Calculated properties

When B on C's site next to a vacancy of Si in 4H-SiC (space group P63mc) (on the hexagonal site of Si and the quasi-cubic site of C, net spin 1 μB at charge 0 and 2 μB at charge -1, in a metastable form at charge 0) is calculated with HSE06 (remark: the same atoms are lower as another defect; may be a broken-symmetry spin state; such values missed their lab check), the ΔE_rel at q = 0, initial geometry q = -1 is 0.26 eV, the Huang–Rhys S of the final charge state 0 after a vertical transition at the geometry of charge state -1 is 4.8, the effective vibrational energy ħΩ of the charge 0 state along the 0/-1 configuration coordinate is 44 meV, the ΔE_rel at q = -1, initial geometry q = 0 is 0.27 eV, the Huang–Rhys S of the final charge state -1 after a vertical transition at the geometry of charge state 0 is 5.0 and the effective vibrational energy ħΩ of the charge -1 state along the 0/-1 configuration coordinate is 43 meV.
We ran HISS on La on the Hf site in ferroelectric orthorhombic HfO2 (net spin 1 μB at charge 0 and 0 μB at charge -1) (remark: the same atoms are lower as another defect; such values missed their lab check) and found that its ΔE_rel at q = 0, initial geometry q = -1 is 1.29 eV, its Huang–Rhys S of the final charge state 0 after a vertical transition at the geometry of charge state -1 is 36, its effective vibrational energy ħΩ of the charge 0 state along the 0/-1 configuration coordinate is 31 meV, its ΔE_rel at q = -1, initial geometry q = 0 is 1.71 eV, its Huang–Rhys S of the final charge state -1 after a vertical transition at the geometry of charge state 0 is 48 and its effective vibrational energy ħΩ of the charge -1 state along the 0/-1 configuration coordinate is 32 meV.